| formula | space group | system | theory | result |
|---|---|---|---|---|
| CaMgCu | #157 | neutral magnesium vacancy (VMg), 27 atoms/cell | r2SCAN | density of states within about 0.4 eV of the Fermi level 0.560 states/eV per atom |
| Ga₃N₂As | #156 | cadmium atom occupying a gallium lattice site (CdGa) (site 3 of 6), substituted fraction x = 1/18 | r2SCAN | lattice constant a 3.441 Å; lattice constant c 17.37 Å; mean distance from the doped site to its 4 nearest neighbours 2.289 Å; change in volume per atom 1.253 % |
| Pb4Cd2Se5Te | P-3m1 | (10-10) surface, 3.7 Å film | r2SCAN | calculated band gap 1.26 eV |
| V₅Si | #65 | - | r2SCAN | formation energy -0.28 eV/atom |
| vanadium aluminum carbide MAX phase | #194 | lithium atom occupying an aluminum lattice site (Li_Al), substituted fraction x = 1/8 | PBEsol | density of states within about 0.4 eV of the Fermi level 0.558 states/eV per atom |
| Ba₂AuSb | #123 | neutral native antimony interstitial (Sbᵢ), 32 atoms/cell | optB88-vdW | density of states within about 0.4 eV of the Fermi level 0.431 states/eV per atom |
| Sr2Zn3 | Cmce | (110) surface, 5.0 Å film | r2SCAN | work function 2.29 eV |
| Zr₂PtPdCu₂In₂ | #115 | neutral indium-on-palladium antisite defect (InPd), 32 atoms/cell | r2SCAN | mean outward shift of the defect site's first shell of neighbours 0.104 Å; largest shift of a host atom 0.106 Å |